| Crystal | Functional | Remark | Separation between the O atom and its closest neighbour, Mo, for q = -1 [Å] | Bader partial charge on the O atom, cell charge -1 [e] |
|---|---|---|---|---|
| O_S adjacent to V_S in the same S plane, free-standing 2H-MoS₂ single layer | HSE | such sites, shapes and spins missed their lab check | 2.04 | -1.09 |